Computed values

| Compound | Space group | System | Theory | Remark | Work function [eV] |
|---|---|---|---|---|---|
| Pd5Al2(001) surface | C2/c, #15 | film thickness 10.7 Å | AM05 | - | 4.47 |
| Zr2PbC(11-20) surface | P63/mmc, #194 | film thickness 6.7 Å | HSE06 | - | 3.26 |
| Ca3Zn(100) surface | Pnma, #62 | film thickness 3.9 Å | HSE06 | - | 2.47 |
| Co2Pt(001) surface | I41/amd, #141 | film thickness 11.0 Å | PBEsol | - | 5.15 |
| RuPd2NiGe2(100) surface | P42/nmc, #137 | film thickness 3.7 Å | r²SCAN | - | 4.68 |
| IrPtNi3Al5(110) surface | P4mm, #99 | film thickness 8.2 Å | r²SCAN | - | 4.88 |
| LaPt3Al2(110) surface | Cmcm, #63 | film thickness 19.0 Å | HSE06 | - | 3.62 |
| Ag5Al4(110) surface | I4/mmm, #139 | film thickness 12.3 Å | PBEsol | - | 4.50 |
| Mn2Fe2Co(11-20) surface | R3m, #160 | film thickness 3.6 Å | HSE06 | doubtful | 3.43 |
| Au4Ag | C2/m | (110) surface, 3.4 Å film | r²SCAN+SOC | doubtful | 5.04 |
| WRu3CoSi5(110) surface | P4mm, #99 | film thickness 6.2 Å | r²SCAN+rVV10 | doubtful: the k-mesh, or the interpolation on it, may be too coarse | 4.92 |
| Sc3As2(010) surface | Pnma, #62 | film thickness 5.8 Å | HSE06 | - | 3.60 |
| AgAuS2(010) surface | C2/m, #12 | film thickness 5.4 Å | r²SCAN+SOC | - | 5.43 |
| La4GaSb(100) surface | C2/c, #15 | film thickness 8.2 Å | HSE06 | - | 2.59 |
| Ir3Zn7(100) surface | C2/m, #12 | film thickness 6.7 Å | PBEsol | - | 4.86 |
| CuAu2Te4(001) surface | C2/m, #12 | film thickness 12.1 Å | HSE06 | - | 4.77 |
| MgZnIn | - | slab model of the (11-20) surface, about 9 Å thick, with tin in place of the outermost indium | WC | - | 3.95 |
| HfIr5Al4(110) surface | P4/mmm, #123 | film thickness 4.2 Å | r²SCAN | - | 4.77 |
| Ir5Rh4(100) surface | I4/mmm, #139 | film thickness 8.1 Å | HSE06 | - | 4.40 |
| Pt3Cu4 | I4/mmm | (100) surface, 4.1 Å film | r²SCAN+SOC | - | 4.87 |
| Ta4Mo3(0001) surface | R-3m, #166 | film thickness 19.6 Å | HSE06 | - | 3.70 |
| HfZr4C4 | I4/m | (100) surface, 11.1 Å film | HSE06 | - | 3.09 |
| Ir3Rh5(110) surface | P4/mmm, #123 | film thickness 5.7 Å | r²SCAN | - | 5.12 |
| V2Ru2Ga(001) surface | Cmcm, #63 | film thickness 8.3 Å | MS-PBEl | - | 4.69 |
| ZIS | - | neutral missing sulfur atom (next to 3 Zn) in a sheet, 28-atom simulation cell | PBEsol | doubtful | 4.80 |
| Ca2LaN2(11-20) surface | R-3m, #166 | film thickness 3.7 Å | PBEsol | - | 1.86 |
| Ti2TaBi | - | slab model of the (110) surface, ~12 Å thick | PBEsol | - | 4.22 |
| YZr4Ru5(110) surface | P4/mmm, #123 | film thickness 9.2 Å | HSE06 | - | 4.08 |
| TaNb4Mn5(110) surface | P4/mmm, #123 | film thickness 8.6 Å | r²SCAN | - | 4.59 |
| CaAuGa(100) surface | C2/m, #12 | film thickness 7.7 Å | SCAN+rVV10 | - | 2.97 |
| Rh8Ni(001) surface | I4/mmm, #139 | film thickness 7.5 Å | HSE06 | - | 5.21 |
| RuRh4Al5(101) surface | P4/mmm, #123 | film thickness 5.8 Å | r²SCAN+SOC | - | 3.98 |